crystal & case & method & remark & ΔRA relative to the clean boundary [fΩ m²] & RA [fΩ m²] & R̄ [%] & Landauer conductance per unit area [×10¹⁵ S/m²] \\
\hline
Al substituting for Si at the (111) twin boundary in MnP-type NiSi & 0.88 solute atoms per nm² & LAK + Landauer transport & the same calculation in r2SCAN missed its lab check on pure metals' clean boundaries; the solute hardly binds there; the solute's site lies off the boundary plane; may not be converged & -0.010 & 1.62 & 49.6 & 0.3061 \\
fluorine at the symmetric [001] tilt boundary Σ13 (510) of bcc tungsten & interstitial site, solute coverage 3.91 atoms/nm² & PBEsol+SOC + Landauer transport & the same calculation in r2SCAN missed its lab check on pure metals' clean boundaries; may not be converged & 1.05 & 2.00 & 61.9 & 0.3100 \\